{"formula": "ScAg4", "sg": "I4/m", "case": "r2SCAN-relaxed structure", "xc": "LAK", "Sharvin conductance per unit area through the (001) plane [×10¹⁵ S/m²]": 0.437, "Sharvin conductance per unit area through the (100) plane [×10¹⁵ S/m²]": 0.432, "Sharvin conductance per unit area through the (110) plane [×10¹⁵ S/m²]": 0.461, "Sharvin conductance per unit area through the (101) plane [×10¹⁵ S/m²]": 0.465, "Sharvin conductance per unit area through the (111) plane [×10¹⁵ S/m²]": 0.481}
{"formula": "RbAg5Se3", "sg": "P4/nbm", "case": "r2SCAN structure", "xc": "r2SCAN + SOC", "remark": "its Fermi surface is small, so slight doping could change this greatly", "Sharvin conductance per unit area through the (001) plane [×10¹⁵ S/m²]": 0.0102, "Sharvin conductance per unit area through the (100) plane [×10¹⁵ S/m²]": 0.0166, "Sharvin conductance per unit area through the (110) plane [×10¹⁵ S/m²]": 0.0162, "Sharvin conductance per unit area through the (101) plane [×10¹⁵ S/m²]": 0.0155, "Sharvin conductance per unit area through the (111) plane [×10¹⁵ S/m²]": 0.0156}
{"formula": "Mo2CoB2", "sg": "Immm", "case": "structure optimized with r2SCAN, axes chosen so that c > b > a", "xc": "HSE06", "Sharvin conductance per unit area through the (001) plane [×10¹⁵ S/m²]": 0.562, "Sharvin conductance per unit area through the (100) plane [×10¹⁵ S/m²]": 0.692, "Sharvin conductance per unit area through the (010) plane [×10¹⁵ S/m²]": 0.902, "Sharvin conductance per unit area through the (110) plane [×10¹⁵ S/m²]": 0.749, "Sharvin conductance per unit area through the (101) plane [×10¹⁵ S/m²]": 0.681, "Sharvin conductance per unit area through the (011) plane [×10¹⁵ S/m²]": 0.814}
{"formula": "orthorhombic PtSi", "sg": "Pnma", "case": "at the r2SCAN equilibrium geometry, lattice constants ordered b < a < c", "xc": "r2SCAN + SOC", "remark": "the lattice has imaginary phonons at 295 K in one or more functionals", "Sharvin conductance per unit area through the (001) plane [×10¹⁵ S/m²]": 0.393, "Sharvin conductance per unit area through the (100) plane [×10¹⁵ S/m²]": 0.451, "Sharvin conductance per unit area through the (010) plane [×10¹⁵ S/m²]": 0.401, "Sharvin conductance per unit area through the (110) plane [×10¹⁵ S/m²]": 0.424, "Sharvin conductance per unit area through the (101) plane [×10¹⁵ S/m²]": 0.449, "Sharvin conductance per unit area through the (011) plane [×10¹⁵ S/m²]": 0.417}
{"formula": "RbAu4In6", "sg": "P-6m2", "case": "r2SCAN structure", "xc": "r2SCAN + SOC", "Sharvin conductance per unit area through the (0001) plane [×10¹⁵ S/m²]": 0.497, "Sharvin conductance per unit area through the (10-10) plane [×10¹⁵ S/m²]": 0.338, "Sharvin conductance per unit area through the (11-20) plane [×10¹⁵ S/m²]": 0.342, "Sharvin conductance per unit area through the (10-11) plane [×10¹⁵ S/m²]": 0.463}
{"formula": "LuIrGe", "sg": "Pnma", "case": "at the r2SCAN equilibrium geometry, lattice constants ordered b < a < c", "xc": "LAK", "Sharvin conductance per unit area through the (001) plane [×10¹⁵ S/m²]": 0.198, "Sharvin conductance per unit area through the (100) plane [×10¹⁵ S/m²]": 0.169, "Sharvin conductance per unit area through the (010) plane [×10¹⁵ S/m²]": 0.228, "Sharvin conductance per unit area through the (110) plane [×10¹⁵ S/m²]": 0.213, "Sharvin conductance per unit area through the (101) plane [×10¹⁵ S/m²]": 0.196, "Sharvin conductance per unit area through the (011) plane [×10¹⁵ S/m²]": 0.236}
{"formula": "η2-CuAl", "xc": "r2SCAN + SOC", "remark": "not checked against measurements", "Sharvin conductance per unit area through the (001) plane [×10¹⁵ S/m²]": 0.620, "Sharvin conductance per unit area through the (100) plane [×10¹⁵ S/m²]": 0.551, "Sharvin conductance per unit area through the (010) plane [×10¹⁵ S/m²]": 0.629, "Sharvin conductance per unit area through the (110) plane [×10¹⁵ S/m²]": 0.627, "Sharvin conductance per unit area through the (101) plane [×10¹⁵ S/m²]": 0.583, "Sharvin conductance per unit area through the (011) plane [×10¹⁵ S/m²]": 0.660}
{"formula": "La2Al3Ge4", "sg": "Cmce", "case": "r2SCAN cell and atomic positions, with b > c > a", "xc": "HSE06", "Sharvin conductance per unit area through the (111) plane [×10¹⁵ S/m²]": 0.309}
{"formula": "LaCu2", "sg": "P6/mmm", "xc": "LAK", "remark": "not checked against measurements", "Sharvin conductance per unit area through the (0001) plane [×10¹⁵ S/m²]": 0.504, "Sharvin conductance per unit area through the (10-10) plane [×10¹⁵ S/m²]": 0.686, "Sharvin conductance per unit area through the (11-20) plane [×10¹⁵ S/m²]": 0.710, "Sharvin conductance per unit area through the (10-11) plane [×10¹⁵ S/m²]": 0.642, "orientation-averaged ballistic conductance per unit area [×10¹⁵ S/m²]": 0.656}
{"formula": "ScOs2", "sg": "P63/mmc", "xc": "TASK", "remark": "not checked against measurements", "Sharvin conductance per unit area through the (0001) plane [×10¹⁵ S/m²]": 0.952, "Sharvin conductance per unit area through the (10-10) plane [×10¹⁵ S/m²]": 0.465, "Sharvin conductance per unit area through the (11-20) plane [×10¹⁵ S/m²]": 0.475, "Sharvin conductance per unit area through the (10-11) plane [×10¹⁵ S/m²]": 0.662, "orientation-averaged ballistic conductance per unit area [×10¹⁵ S/m²]": 0.690}
{"formula": "ScPtGa", "sg": "Pnma", "case": "at the r2SCAN equilibrium geometry, lattice constants ordered b < a < c", "xc": "r2SCAN + SOC", "Sharvin conductance per unit area through the (111) plane [×10¹⁵ S/m²]": 0.537}
{"formula": "Hf3Ge2", "sg": "P4/mbm", "case": "r2SCAN-relaxed structure", "xc": "PBEsol", "Sharvin conductance per unit area through the (001) plane [×10¹⁵ S/m²]": 0.555, "Sharvin conductance per unit area through the (100) plane [×10¹⁵ S/m²]": 0.462, "Sharvin conductance per unit area through the (110) plane [×10¹⁵ S/m²]": 0.438, "Sharvin conductance per unit area through the (101) plane [×10¹⁵ S/m²]": 0.551, "Sharvin conductance per unit area through the (111) plane [×10¹⁵ S/m²]": 0.538}
{"formula": "Ta2Be", "sg": "I4/mcm", "xc": "HSE06", "remark": "not checked against measurements", "Sharvin conductance per unit area through the (001) plane [×10¹⁵ S/m²]": 0.635, "Sharvin conductance per unit area through the (100) plane [×10¹⁵ S/m²]": 0.493, "Sharvin conductance per unit area through the (110) plane [×10¹⁵ S/m²]": 0.508, "Sharvin conductance per unit area through the (101) plane [×10¹⁵ S/m²]": 0.611, "Sharvin conductance per unit area through the (111) plane [×10¹⁵ S/m²]": 0.592, "orientation-averaged ballistic conductance per unit area [×10¹⁵ S/m²]": 0.565}
{"formula": "GeNb3S6", "sg": "P6_3/mcm", "case": "r2SCAN-relaxed structure", "xc": "r2SCAN", "Sharvin conductance per unit area through the (0001) plane [×10¹⁵ S/m²]": 0.0675, "Sharvin conductance per unit area through the (10-10) plane [×10¹⁵ S/m²]": 0.267, "Sharvin conductance per unit area through the (11-20) plane [×10¹⁵ S/m²]": 0.267, "Sharvin conductance per unit area through the (10-11) plane [×10¹⁵ S/m²]": 0.252}
{"formula": "Y3Os", "sg": "Pnma", "case": "r2SCAN cell and atomic positions, with b > a > c", "xc": "HSE06", "Sharvin conductance per unit area through the (111) plane [×10¹⁵ S/m²]": 0.230}
{"formula": "LuB2C2", "sg": "P4/mbm", "case": "r2SCAN-relaxed structure", "xc": "r2SCAN", "Sharvin conductance per unit area through the (001) plane [×10¹⁵ S/m²]": 0.537, "Sharvin conductance per unit area through the (100) plane [×10¹⁵ S/m²]": 0.488, "Sharvin conductance per unit area through the (110) plane [×10¹⁵ S/m²]": 0.492, "Sharvin conductance per unit area through the (101) plane [×10¹⁵ S/m²]": 0.495, "Sharvin conductance per unit area through the (111) plane [×10¹⁵ S/m²]": 0.494}
{"formula": "La2IrIn8", "sg": "P4/mmm", "case": "r2SCAN-relaxed structure", "xc": "HSE06", "Sharvin conductance per unit area through the (001) plane [×10¹⁵ S/m²]": 0.262, "Sharvin conductance per unit area through the (100) plane [×10¹⁵ S/m²]": 0.463, "Sharvin conductance per unit area through the (110) plane [×10¹⁵ S/m²]": 0.486, "Sharvin conductance per unit area through the (101) plane [×10¹⁵ S/m²]": 0.451, "Sharvin conductance per unit area through the (111) plane [×10¹⁵ S/m²]": 0.473}
{"formula": "Ag2BiO3", "sg": "Pnna", "case": "r2SCAN structure, axes a < b < c", "xc": "LAK", "remark": "its Fermi surface is small, so slight doping could change this greatly", "Sharvin conductance per unit area through the (001) plane [×10¹⁵ S/m²]": 0.0227, "Sharvin conductance per unit area through the (100) plane [×10¹⁵ S/m²]": 0.0276, "Sharvin conductance per unit area through the (010) plane [×10¹⁵ S/m²]": 0.0595, "Sharvin conductance per unit area through the (110) plane [×10¹⁵ S/m²]": 0.0434, "Sharvin conductance per unit area through the (101) plane [×10¹⁵ S/m²]": 0.0287, "Sharvin conductance per unit area through the (011) plane [×10¹⁵ S/m²]": 0.0520}
{"formula": "V2C", "sg": "Pbcn", "case": "r2SCAN cell and atomic positions, with b > c > a", "xc": "r2SCAN", "Sharvin conductance per unit area through the (001) plane [×10¹⁵ S/m²]": 0.418, "Sharvin conductance per unit area through the (100) plane [×10¹⁵ S/m²]": 0.410, "Sharvin conductance per unit area through the (010) plane [×10¹⁵ S/m²]": 0.311, "Sharvin conductance per unit area through the (110) plane [×10¹⁵ S/m²]": 0.379, "Sharvin conductance per unit area through the (101) plane [×10¹⁵ S/m²]": 0.418, "Sharvin conductance per unit area through the (011) plane [×10¹⁵ S/m²]": 0.372}
{"formula": "Nb3Si2", "sg": "P4/mbm", "case": "r2SCAN-relaxed structure", "xc": "PBEsol", "Sharvin conductance per unit area through the (001) plane [×10¹⁵ S/m²]": 0.460, "Sharvin conductance per unit area through the (100) plane [×10¹⁵ S/m²]": 0.674, "Sharvin conductance per unit area through the (110) plane [×10¹⁵ S/m²]": 0.652, "Sharvin conductance per unit area through the (101) plane [×10¹⁵ S/m²]": 0.518, "Sharvin conductance per unit area through the (111) plane [×10¹⁵ S/m²]": 0.550}
{"formula": "Pd2Si", "sg": "P-62m", "xc": "r2SCAN", "remark": "not checked against measurements", "Sharvin conductance per unit area through the (0001) plane [×10¹⁵ S/m²]": 0.483, "Sharvin conductance per unit area through the (10-10) plane [×10¹⁵ S/m²]": 0.359, "Sharvin conductance per unit area through the (11-20) plane [×10¹⁵ S/m²]": 0.368, "Sharvin conductance per unit area through the (10-11) plane [×10¹⁵ S/m²]": 0.445, "orientation-averaged ballistic conductance per unit area [×10¹⁵ S/m²]": 0.403}
{"formula": "Li2AuGa", "sg": "F-43m", "case": "r2SCAN-relaxed structure", "xc": "r2SCAN + SOC", "Sharvin conductance per unit area through the (001) plane [×10¹⁵ S/m²]": 0.824, "Sharvin conductance per unit area through the (110) plane [×10¹⁵ S/m²]": 0.810, "Sharvin conductance per unit area through the (111) plane [×10¹⁵ S/m²]": 0.828}
{"formula": "LuNiC2", "sg": "Amm2", "case": "r2SCAN structure, axes a < b < c", "xc": "r2SCAN", "remark": "the lattice has imaginary phonons at 295 K in one or more functionals", "Sharvin conductance per unit area through the (111) plane [×10¹⁵ S/m²]": 0.433}
{"formula": "CaNiGe", "sg": "P4/nmm", "case": "r2SCAN structure", "xc": "PBEsol", "Sharvin conductance per unit area through the (001) plane [×10¹⁵ S/m²]": 0.357, "Sharvin conductance per unit area through the (100) plane [×10¹⁵ S/m²]": 0.718, "Sharvin conductance per unit area through the (110) plane [×10¹⁵ S/m²]": 0.733, "Sharvin conductance per unit area through the (101) plane [×10¹⁵ S/m²]": 0.646, "Sharvin conductance per unit area through the (111) plane [×10¹⁵ S/m²]": 0.687}